{"formula": "F⁻ formation from gaseous BFCl by electron-induced ion-pair dissociation, leaving BCl⁺", "xc": "r2SCAN-D4//ωB97X-D3(BJ)", "remark": "not checked against measurements", "thermochemical threshold Eth(0 K) [eV]": 12.03}
{"formula": "the gas-phase dissociative ionization e⁻ + Ni(CNMe) → Ni⁺ + CNMe + 2 e⁻", "case": "CNMe: methyl isocyanide", "xc": "r2SCAN-D4//ωB97X-D3(BJ)", "remark": "not checked against measurements", "thermochemical threshold Eth(0 K) [eV]": 10.20}
{"formula": "the gas-phase dissociative electron attachment e⁻ + Al(vinyl)Cl → Al(vinyl)⁻ + Cl", "xc": "r2SCAN-D4//ωB97X-D3(BJ)", "remark": "not checked against measurements", "thermochemical threshold Eth(0 K) [eV]": 3.49}
{"formula": "the gas-phase dissociative ionization e⁻ + SnCl(NMe2)2 → SnCl(NMe2) + NMe2⁺ + 2 e⁻", "xc": "B2GP-PLYP-D3(BJ)//ωB97X-D3(BJ)", "remark": "not checked against measurements; a ground state's spin is unsure; the ion is taken intact, though it has a lower isomer", "thermochemical threshold Eth(0 K) [eV]": 9.47}
{"formula": "W(CO)2⁻ formation from gaseous W(CO)3 by electron-induced dipolar dissociation with loss of CO⁺", "xc": "CCSD(T)//ωB97X-D3(BJ)", "remark": "not checked against measurements", "thermochemical threshold Eth(0 K) [eV]": 14.98}
{"formula": "W(CO)4⁻ formation from gaseous W(CO)5 by electron-induced dipolar dissociation with loss of CO⁺", "xc": "B2GP-PLYP-D3(BJ)//ωB97X-D3(BJ)", "remark": "not checked against measurements", "thermochemical threshold Eth(0 K) [eV]": 14.03}
{"formula": "the gas-phase dissociative ionization e⁻ + Ir(CO) → Ir + CO⁺ + 2 e⁻", "xc": "CCSD(T)//ωB97X-D3(BJ)", "remark": "not checked against measurements", "thermochemical threshold Eth(0 K) [eV]": 16.70}
{"formula": "the gas-phase dissociative electron attachment e⁻ + Ir(hfac)(CO)2 → Ir(hfac)(CO)⁻ + CO", "case": "hfac: hexafluoroacetylacetonato", "xc": "PBE0-D3(BJ)//ωB97X-D3(BJ)", "remark": "not checked against measurements", "thermochemical threshold Eth(0 K) [eV]": 0.68}
{"formula": "gas-phase dissociative attachment (e + Ge(SiCl3)Cl3 → SiCl3⁻ + GeCl3)", "xc": "PBE0-D3(BJ)//ωB97X-D3(BJ)", "remark": "not checked against measurements", "thermochemical threshold Eth(0 K) [eV]": 0.03}
{"formula": "the gas-phase dissociative ionization e⁻ + CuCp(NCMe) → CuCp + MeCN⁺ + 2 e⁻", "case": "NCMe: acetonitrile", "xc": "B2GP-PLYP-D3(BJ)//ωB97X-D3(BJ)", "remark": "not checked against measurements", "thermochemical threshold Eth(0 K) [eV]": 13.69}
{"formula": "dissociative ionization of gas-phase VO(NH2)2 by electron impact to give V(NH2)2⁺ + O + 2e⁻", "xc": "r2SCAN-D4//ωB97X-D3(BJ)", "remark": "not checked against measurements", "thermochemical threshold Eth(0 K) [eV]": 13.74}
{"formula": "gas-phase dissociative electron attachment e⁻ + tBuCOOH → (CH3)3CCO2 + H⁻", "case": "parent molecule: pivalic acid", "xc": "ωB97M-V//ωB97X-D3(BJ)", "remark": "not checked against measurements", "thermochemical threshold Eth(0 K) [eV]": 3.89}
{"formula": "gas-phase dissociative ionization e⁻ + SbEtCl2 → SbEtCl⁺ + Cl + 2 e⁻", "xc": "r2SCAN-D4//ωB97X-D3(BJ)", "remark": "not checked against measurements", "thermochemical threshold Eth(0 K) [eV]": 11.30}
{"formula": "dissociative ionization of gas-phase PH2F by electron impact to give PH2⁺ + F + 2e⁻", "xc": "ωB97M-V//ωB97X-D3(BJ)", "remark": "not checked against measurements", "thermochemical threshold Eth(0 K) [eV]": 14.47}
{"formula": "O⁻ formation from gaseous AsOF by electron-induced ion-pair dissociation, leaving AsF⁺", "xc": "PBE0-D3(BJ)//ωB97X-D3(BJ)", "remark": "not checked against measurements", "thermochemical threshold Eth(0 K) [eV]": 13.34}
{"formula": "gas-phase dissociative electron attachment e⁻ + RuCpCl(CO)2 → RuCp(CO)2 + Cl⁻", "xc": "PBE0-D3(BJ)//ωB97X-D3(BJ)", "remark": "not checked against measurements", "thermochemical threshold Eth(0 K) [eV]": -0.23}
{"formula": "gas-phase dissociative electron attachment e⁻ + BCl2(Me-amd) → BCl(Me-amd) + Cl⁻", "case": "Me-amd: N,N'-dimethylacetamidinato", "xc": "ωB97M-V//ωB97X-D3(BJ)", "remark": "not checked against measurements", "thermochemical threshold Eth(0 K) [eV]": 0.91}
{"formula": "gas-phase EI fragmentation pathway HfF3(NH3) + e⁻ → HfF2(NH3) + F⁺ + 2e⁻", "xc": "r2SCAN-D4//ωB97X-D3(BJ)", "remark": "not checked against measurements; the spin-orbit correction may lower a closed shell slightly too much", "thermochemical threshold Eth(0 K) [eV]": 24.41}
{"formula": "reaction WOCl3(g) + e⁻ → WCl3⁻(g) + O(g)", "xc": "r2SCAN-D4//ωB97X-D3(BJ)", "remark": "not checked against measurements", "thermochemical threshold Eth(0 K) [eV]": 5.51}
{"formula": "gas-phase ion-pair formation e⁻ + GeMe3(NCO) → GeMe2(NCO)⁺ + CH3⁻ + e⁻", "xc": "PBE0-D3(BJ)//ωB97X-D3(BJ)", "remark": "not checked against measurements", "thermochemical threshold Eth(0 K) [eV]": 10.21}
{"formula": "the gas-phase dissociative ionization e⁻ + GaCl3(thf) → GaCl2(thf)⁺ + Cl + 2 e⁻", "case": "thf: tetrahydrofuran", "xc": "B2GP-PLYP-D3(BJ)//ωB97X-D3(BJ)", "remark": "not checked against measurements", "thermochemical threshold Eth(0 K) [eV]": 10.74}
{"formula": "gas-phase dissociative ionization e⁻ + Al(EtCp)Me2 → AlMe2⁺ + EtCp + 2 e⁻", "xc": "ωB97M-V//ωB97X-D3(BJ)", "remark": "not checked against measurements", "thermochemical threshold Eth(0 K) [eV]": 9.48}
{"formula": "gas-phase dissociative electron attachment e⁻ + Te(NH2)(NEtMe) → Te(NEtMe)⁻ + NH2", "xc": "ωB97M-V//ωB97X-D3(BJ)", "remark": "not checked against measurements", "thermochemical threshold Eth(0 K) [eV]": 0.57}
{"formula": "gas-phase dissociative ionization e⁻ + acnac → CH3C(O)CHC(CH3)N + CH3⁺ + 2 e⁻", "case": "parent molecule: the neutral radical of the 4-methylamino-3-penten-2-onato ligand", "xc": "B2GP-PLYP-D3(BJ)//ωB97X-D3(BJ)", "remark": "not checked against measurements; spin-contaminated", "thermochemical threshold Eth(0 K) [eV]": 12.75}
{"formula": "the gas-phase ion-pair formation e⁻ + GeH2(C2H4) → GeH(C2H4)⁺ + H⁻ + e⁻", "xc": "PBE0-D3(BJ)//ωB97X-D3(BJ)", "remark": "not checked against measurements", "thermochemical threshold Eth(0 K) [eV]": 9.14}
{"formula": "gas-phase dissociative electron attachment e⁻ + Hguan → guan⁻ + H", "case": "parent molecule: N,N'-diisopropyl-N'',N''-dimethylguanidine, guan: the neutral radical of the N,N'-diisopropyl-2-dimethylamidoguanidinato ligand", "xc": "PBE0-D3(BJ)//ωB97X-D3(BJ)", "remark": "not checked against measurements", "thermochemical threshold Eth(0 K) [eV]": 2.11}
{"formula": "reaction CF3CF2CH3(g) + e⁻ → CF3CF2CH2⁺(g, rearranged) + H⁻(g) + e⁻", "case": "parent molecule: 1,1,1,2,2-pentafluoropropane", "xc": "CCSD(T)//ωB97X-D3(BJ)", "remark": "not checked against measurements", "thermochemical threshold Eth(0 K) [eV]": 11.95}
{"formula": "VF(g) + e⁻ → V⁻(g) + F(g)", "xc": "B2GP-PLYP-D3(BJ)//ωB97X-D3(BJ)", "remark": "not checked against measurements", "thermochemical threshold Eth(0 K) [eV]": 5.14}
{"formula": "gas-phase EI fragmentation pathway WF3Cl + e⁻ → WF3 + Cl⁺ + 2e⁻", "xc": "ωB97M-V//ωB97X-D3(BJ)", "remark": "not checked against measurements; a ground state's spin is unsure", "thermochemical threshold Eth(0 K) [eV]": 16.88}
{"formula": "gas-phase ion-pair formation e⁻ + SiF3(SMe) → SiF2(SMe)⁺ + F⁻ + e⁻", "xc": "CCSD(T)//ωB97X-D3(BJ)", "remark": "not checked against measurements", "thermochemical threshold Eth(0 K) [eV]": 11.09}
{"formula": "dissociative ionization of gas-phase SnF3(OH) by electron impact to give SnF2(OH)⁺ + F + 2e⁻", "xc": "PBE0-D3(BJ)//ωB97X-D3(BJ)", "remark": "not checked against measurements", "thermochemical threshold Eth(0 K) [eV]": 13.86}
{"formula": "dissociative ionization of gas-phase POCl by electron impact to give PO⁺ + Cl + 2e⁻", "xc": "ωB97M-V//ωB97X-D3(BJ)", "remark": "not checked against measurements", "thermochemical threshold Eth(0 K) [eV]": 12.12}